Sb substituting for Si at the coincidence interface of tetragonal MoSi2(110) with TiN(001), one solute atom per 1.06 nm², matched at 6:12 surface cells, rotated by 1.7°, TiN strained by 2.7% and -3.8% by r²SCAN (remark: not checked against measurements; an idealized interface, with no sites tried inside the TiN) => segregation energy from a substitutional site in bulk MoSi2 (negative if bound) (most stable site) -1.06 eV
P-for-Si substitution at the commensurate interface of tetragonal MoSi2(110) with two-layer graphene, one solute per 0.71 nm² of interface, 4:13 surface-cell match, rotation angle 13.9°, graphene under 2.1% and 1.8% in-plane strain by rev-vdW-DF2 (remark: not checked against measurements; an idealized interface, with no sites tried inside the graphene) => segregation energy from a substitutional site in bulk MoSi2 (negative if bound) (most stable site) -0.39 eV
substitutional Sb on the Si sublattice at the (211) twin boundary in C11b MoSi2, solute swapped for a Si atom 3.4 Å from the plane of the boundary, one per 0.85 nm² of boundary area by r²SCAN (remark: not checked against measurements) => segregation energy from a substitutional site in bulk MoSi2 (negative if bound) 0.17 eV
Mo-site Mn substitution at the coincidence interface joining tetragonal MoSi2(110) to O-terminated α-quartz-type SiO2(0001), solute occupying the most compressed Mo site, one per 1.59 nm², surface cells matched 9:7, rotated by 19°, SiO2 strained 4.4% and 4% by r²SCAN (remark: not checked against measurements; an idealized interface, with no sites tried inside the SiO2; the partner has distorted) => segregation energy from a substitutional site in bulk MoSi2 (negative if bound) -1.04 eV